Within r2SCAN, CoFeN2 in #160 is found to have a λ_dip (reflectance) of 480 nm and a R at the reflectance dip of 49 %.
Within r2SCAN+rVV10, Ca3Te2 in #166 is found to have a λ_dip (reflectance) of 490 nm and a R at the reflectance dip of 15 %.
BaAu4Al8Si in #139 was studied in r2SCAN, where its λ_dip (reflectance) equals 580 nm and its R at the reflectance dip equals 37 %.
Within r2SCAN, TaCo5 in #65 is found to have a λ_dip (reflectance) of 620 nm and a R at the reflectance dip of 59 %.
Within r2SCAN, Sc5Ni3 in P63/mcm is found to have a λ_dip (reflectance) of 630 nm and a R at the reflectance dip of 49 %.
Within r2SCAN, ZrTa5 in #65 is found to have a λ_dip (reflectance) of 520 nm and a R at the reflectance dip of 35 %.
Sr2InGa in P4/mmm was studied in r2SCAN, where its λ_dip (reflectance) equals 560 nm and its R at the reflectance dip equals 51 %.
Within r2SCAN+rVV10, Y4PTe2S in P2/m is found to have a λ_dip (reflectance) of 420 nm and a R at the reflectance dip of 23 %.
Y2Co3Ru in #194 was studied in r2SCAN, where its λ_dip (reflectance) equals 520 nm and its R at the reflectance dip equals 56 %.
FeNi2InN in #123 was studied in r2SCAN, where its λ_dip (reflectance) equals 440 nm and its R at the reflectance dip equals 39 %.
Within r2SCAN, Zr3Ga in #221 is found to have a λ_dip (reflectance) of 610 nm and a R at the reflectance dip of 54 %.
BaCaAu4 in P6/mmm was studied in r2SCAN, where its λ_dip (reflectance) equals 400 nm and its R at the reflectance dip equals 31 %.
ZrTa3V8 in P3m1 was studied in r2SCAN, where its λ_dip (reflectance) equals 700 nm and its R at the reflectance dip equals 61 %.
Ca3Au2Ga in #123 was studied in r2SCAN, where its λ_dip (reflectance) equals 560 nm and its R at the reflectance dip equals 48 %.
Within r2SCAN, MgNi2Zn in #123 is found to have a λ_dip (reflectance) of 420 nm and a R at the reflectance dip of 35 %.
MoRhP in #189 was studied in r2SCAN, where its λ_dip (reflectance) equals 550 nm and its R at the reflectance dip equals 47 %.
Within r2SCAN, La2Cu3ZnAl4 in #115 is found to have a λ_dip (reflectance) of 660 nm and a R at the reflectance dip of 47 %.
Within r2SCAN, BaSr3Ag4 in #229 is found to have a λ_dip (reflectance) of 720 nm and a R at the reflectance dip of 30 %.
Within r2SCAN, YSiB in P-6m2 is found to have a λ_dip (reflectance) of 610 nm and a R at the reflectance dip of 52 %.
LaRhZn in #189 was studied in r2SCAN, where its λ_dip (reflectance) equals 630 nm and its R at the reflectance dip equals 53 %.
Within r2SCAN, GdP in Fm-3m is found to have a λ_dip (reflectance) of 400 nm and a R at the reflectance dip of 32 %.
Within r2SCAN, Sr2Pd4GeBi3 in #115 is found to have a λ_dip (reflectance) of 470 nm and a R at the reflectance dip of 29 %.
CaAgSn2S4 in #10 was studied in r2SCAN, where its λ_dip (reflectance) equals 470 nm and its R at the reflectance dip equals 27 %.
Within r2SCAN, CaRuSn4 in #140 is found to have a λ_dip (reflectance) of 520 nm and a R at the reflectance dip of 41 %.